First-principles data

ordered ZnSe0.25S0.75 (P-43m), Ge_Se center, alloy with ordered site occupancies by DD-RSH-CAM (remark: this charge state isn't settled) -> minimum Ge–Zn interatomic distance in charge state -1 2.38 Å, Δr(Ge) from the lattice site, q = -1 0.01 Å, minimum Ge–Zn interatomic distance in charge state -2 2.32 Å, Δr(Ge) from the lattice site, q = -2 0.01 Å